Computed values

| Formula | Symmetry | Theory | Remark | Result |
|---|---|---|---|---|
| TiN (100)/TiAl3 (001) interface | - | r2SCAN+rVV10 | - | work of separation 2.13 J/m²; shortest distance across 2.05 Å; contact potential -1.53 eV |
| ScZrTiReOs2 | #99 | r2SCAN | the magnetic order is undecided | largest atomic moment 0.23 μB; magnetisation 0.04 T; size of the spin polarisation at Fermi level 10 %; lead of parallel spins over the best other order -2 meV per magnetic atom |